Simulation summary

| Crystal | Symmetry | Theory | Shear modulus G [GPa] | Elastic modulus (E) [GPa] | Poisson's ratio σ | ρ_calc [g cm⁻³] | Bulk modulus −V(∂P/∂V) [GPa] | Universal anisotropy | measured |
|---|---|---|---|---|---|---|---|---|---|
| RbMg₃CdSb₃ | Pmm2 | r2SCAN+rVV10 | 13.7 | 35.0 | 0.28 | 4.30 | 25.2 | 1.5 | - |
| LaAuOSe | Cmme | r²SCAN | 33.1 | 86.9 | 0.31 | 8.61 | 77.3 | 0.85 | - |
| Pd5Ag4Au | P4/mmm | r²SCAN | 43.8 | 119 | 0.36 | 12 | 146 | 1.3 | - |
| Ca₂In₅Sn | Pbam | r²SCAN | 21.0 | 54.3 | 0.29 | 6.20 | 43.5 | 0.19 | - |
| Mg₃Ag₈ | C2/m | r²SCAN | 29.7 | 80.0 | 0.35 | 8.08 | 86.8 | 2.1 | - |
| BaTeS₂ | Imm2 | r2SCAN+rVV10 | 11.7 | 30.7 | 0.31 | 4.49 | 24.8 | 3.6 | - |
| LiPN₂ | I4̄2d | r²SCAN | 107 | 258 | 0.20 | 2.95 | 145 | 1.5 | - |
| NbWRhIr | I4̄m2 | r²SCAN | 134 | 350 | 0.30 | 15.6 | 295 | 1.3 | - |
| Sc₄C₂BiS | P6̄m2 | r²SCAN | 70.3 | 174 | 0.24 | 5.41 | 110 | 0.15 | - |
| Sb11S18 | P1 | r2SCAN+rVV10 | 11.4 | 28.3 | 0.24 | 4.32 | 16.0 | 2.9 | - |
| Fe2P-type Mn₂P | - | r²SCAN | 87.4 | 208 | 0.19 | 6.27 | 110 | 0.18 | density = 6.32 g/cm³ (Fe2P type) |
| Y₈PtIn₂ | C2/m | r²SCAN | 21.4 | 56.6 | 0.33 | 5.96 | 53.5 | 2.5 | - |
| Sn₂Sb₂Te₄S | P3̄m1 | r2SCAN+rVV10 | 23.2 | 57.4 | 0.23 | 6.17 | 34.5 | 1.4 | - |
| Ti6Pd5Al | Immm | r²SCAN | 51.6 | 139 | 0.35 | 7.54 | 154 | 2.3 | - |
| MgWRh₆ | P4/mmm | r²SCAN | 135 | 340 | 0.27 | 12.1 | 241 | 0.68 | - |
| ScNiRuIn | Pmmm | r²SCAN | 72.8 | 188 | 0.29 | 8.47 | 151 | 0.28 | - |
| BaHfSi₃O₉ | P6̄c2 | r²SCAN | 53.9 | 139 | 0.29 | 4.54 | 112 | 0.01 | - |
| HfPd₆Ge | Cmmm | r²SCAN | 61.5 | 165 | 0.35 | 12 | 177 | 1.6 | - |
| CsRbSe₅ | Cm | r2SCAN+rVV10 | 10.2 | 26.1 | 0.28 | 4.55 | 18.9 | 1.1 | - |
| SbO(SO₄) | P1̄ | r²SCAN | 29.2 | 73.2 | 0.25 | 4.01 | 36.1 | 4.8 | - |
| C₉H₁₄CuF₃O₃S | P1̄ | r2SCAN+rVV10 | 5.9 | 15.5 | 0.31 | 1.85 | 12.8 | 1.0 | - |
| Sr₂Ti₂O₅ | Pbam | r2SCAN+U | 72.1 | 180 | 0.25 | 4.89 | 116 | 0.19 | - |
| TaNi₅ | Cmmm | r²SCAN | 98.3 | 259 | 0.32 | 11.4 | 234 | 0.63 | - |
| MgPd₄In | Cmmm | r²SCAN | 35.0 | 96.9 | 0.38 | 9.82 | 138 | 7.6 | - |
| V₂MoZn | P4/mmm | r²SCAN | 91.2 | 230 | 0.26 | 7.72 | 157 | 0.17 | - |
| Mg₂Ga₂S₅ | P3̄m1 | r2SCAN+rVV10 | 27.2 | 68.3 | 0.26 | 3.22 | 43.1 | 1.3 | - |
| La₂ScNiIr₂Sn₃ | Amm2 | r²SCAN | 38.7 | 103 | 0.33 | 9.63 | 104 | 1.7 | - |
| SrFeTi(PO₄)₃ | R3c | r2SCAN+U | 50.7 | 134 | 0.32 | 3.34 | 122 | 0.34 | - |
| Sc₂Mg₂PtAuZn₂ | P4̄m2 | r²SCAN | 41.2 | 108 | 0.31 | 7.89 | 97.4 | 1.9 | - |
| PdAuAl4 | P4/mmm | r²SCAN | 41.4 | 111 | 0.34 | 6.45 | 118 | 0.22 | - |
| PdPt₂Zn | Cmmm | r²SCAN | 71.0 | 192 | 0.35 | 15.9 | 216 | 0.60 | - |
| K2SbO2(PO4) | Pnma | r²SCAN | 14.4 | 39.1 | 0.36 | 3.54 | 41.1 | 34 | density = 3.53 g/cm³ (orthorhombic, X-ray density from cell) |